Computed values

•Si≡O3 defect near the interface of SiO2 on Si-strained Si0.75Ge0.25(001), 3.6 Å into the amorphous SiO2 from interface 2, total charge 0, reaction: Si• + H2 → Si-H + H / HSE (remark: one path at one site in one model; the products have a lower arrangement; this method missed its lab check) / final-state energy relative to the isolated neutral dangling bond and gas-phase H2: 0.32 eV
substitutional Al on the Mo site in freestanding 2H-MoSe2 monolayer / HSE (remark: such sites, shapes and spins missed their lab check) / d(Al–Se) to the nearest neighbour at q = +1: 2.52 Å / net Bader charge of Al in the +1 charge state: 2.23 e / d(Al–Se) to the nearest neighbour at q = 0: 2.54 Å / net Bader charge of Al in the 0 charge state: 2.24 e / d(Al–Se) to the nearest neighbour at q = -1: 2.51 Å / net Bader charge of Al in the -1 charge state: 2.25 e
MoOI4 on Si-terminated Mo3Si(110) / optB88-vdW//rev-vdW-DF2 (remark: the same calculation in rev-vdW-DF2 missed its lab check on binding energies) / harmonic-oscillator adsorption free energy at 10 Pa, 200 °C: -2.73 eV / harmonic-oscillator adsorption free energy at 10 Pa, 300 °C: -2.43 eV / harmonic-oscillator adsorption free energy at 10 Pa, 400 °C: -2.13 eV
B3 AlSb, La on the Al site (LaAl) / r2SCAN+rVV10 / QTAIM charge of the La atom with the defect in the +1 charge state: 1.55 e / QTAIM charge of the La atom with the defect in the 0 charge state: 1.49 e
[Mo(NH2OH)(H2O)5]³⁺ dissolved in water, octahedral, quartet, ligand bound by 1 O on N, protonated at amine N; ligand, in any protonation state: hydroxylamine / B3LYP-D4/C-PCM with no outer waters / maximum harmonic frequency ω_max: 3793 1/cm
the gas-phase addition MoOF4 + CH3OH → Mo(CH3O)(OH)F4 / r2SCAN-D4//ωB97X-D3(BJ) (ωB97X-V for some structures) (remark: not checked against measurements) / enthalpy of the singlet transition state relative to the separated reactants at 298 K: 51.8 kJ mol⁻¹
reaction RuCp2* → Ru(cyclo[CCHCHCHCH])(Cp)* + H* on Ru(0001) precovered with 7.5 H per nm², slab area 1.59 × 10⁻¹⁴ cm² per cell / harmonic transition-state theory on rev-vdW-DF2 (remark: this method missed its lab check on clean surfaces' barriers; any barrier to entering the layer is left out; may be too fast, as any rise to the separated fragments isn't counted) / log10 of the probability of reaction per impinging gas molecule at 300 °C, provided the layer does not block it: 0.0
bilayer of WSSe (S-W-Se from the bottom) on MoSSe (Se-Mo-S from the bottom) sliding from AbA BcB to AbA CaC stacking, stacking notation starts at the bottom, capitals mark anions, common in-plane lattice imposed on the layers / optB86b-vdW (remark: not checked against measurements) / lattice constant a: 3.229 Å / electrostatic potential step change (top − bottom, in vacuum): 140.0 mV / switchable 2D polarisation (half the magnitude of the change in vertical dipole per unit area): 0.620 pC/m
neutral loss of NCO on electron ionization of gaseous AlH2(NCO) (products: AlH2⁺ + NCO + 2 e⁻) / r2SCAN-D4//ωB97X-D3(BJ) (remark: not checked against measurements) / thermochemical reaction threshold ΔE(0 K): 12.44 eV
the reaction CO* → C* + O* on Mo(110) precovered with 8.9 C per nm², 1.12 nm² cell / optB88-vdW//rev-vdW-DF2 (remark: the same calculation in rev-vdW-DF2 missed its lab check on clean surfaces' barriers; the layer has a lower arrangement that the search missed; the surface itself rearranges; the layer rearranges into a higher form than its reference, and a lower one may exist; may include a further rebuilding of the surface; any barrier to entering the layer is left out) / E_a,app (from the gas-phase reactant): -1.50 eV
vacuum-separated Hf0.5Zr0.5O2 (001) slab containing 6 cation planes and constructed from the non-centrosymmetric orthorhombic structure (space group Pca2_1), c-axis polarization, alternating hafnium and zirconium planes, uptake of 2 H2O per face, negative face gaining 1 H⁺ from the positive face, both per 26 Å² cell / r2SCAN+rVV10 (remark: not checked against measurements) / mean cation q_Bader (cation layer 1 from the +P face): 2.68 e / mean cation q_Bader (cation layer 2 from the +P face): 2.67 e / mean cation q_Bader (cation layer 3 from the +P face): 2.67 e / mean cation q_Bader (cation layer 4 from the +P face): 2.67 e / mean cation q_Bader (cation layer 5 from the +P face): 2.67 e / mean cation q_Bader (cation layer 6 from the +P face): 2.68 e
neutral hydrolysis of the Ge–H bond of SiGe in aqueous media (cluster model: Ge(GeH3)2(SiH3)–H), 3 additional explicit water molecules, pure water, direct pathway without an adduct / PBE0-D3(BJ)/SMD//B3LYP-D4 (remark: this method missed its lab check; ωB97M-V's barriers for Ge and SiGe are far above those from measured etch rates) / free energy of activation ΔG_act (25 °C, max. rise from reactants or any prior minimum): 187.0 kJ mol⁻¹ / log10 of the pseudo-first-order Eyring rate constant per bond in s⁻¹ at 25 °C in pure water: -20.0
alpha-Al2O3 in R-3c, #167, Hg on the Al site (HgAl), ground-state configuration in each charge state / HSE (remark: not checked against measurements) / charge-state +1 relaxation volume, Fermi level pinned to the valence band edge: 11.8 Å3 / V_rel (q = +1, E_F = CBM): 20.1 Å3
oxidative addition (OA) reaction between gaseous Ru(dmbd)(CO)2 and CH3CH2I that produces gaseous Ru(C2H5)(dmbd)I(CO)2, dmbd: 2,3-dimethylbutadiene / ωB97X-D3(BJ) / Hirshfeld atomic charge q(Ru) in the product: 0.32 e
solution-phase equilibrium C3H3N2⁻ + [Fe(H2O)6]²⁺ ⇌ [Fe(C3H4N2)(OH)(H2O)4]⁺ + H2O (solvent: water), ligand, in any protonation state: imidazole / r2SCAN-D4/SMD//B3LYP-D4 with 12 explicit outer waters (remark: the same calculation in ωB97M-V/SMD missed its lab check; the method's mean absolute error on like measurements is 1.9 log units) / log K for binding at 25 °C: 12.2
gaseous SiBr2 / PBE0-D3(BJ) / dipole moment μ: 0.83 D / highest occupied molecular orbital energy: -7.54 eV / computed HOMO-LUMO gap: 4.48 eV / zero-point energy, E_ZPE: 5.6 kJ mol⁻¹ / S° at 298 K: 305 J/(mol K)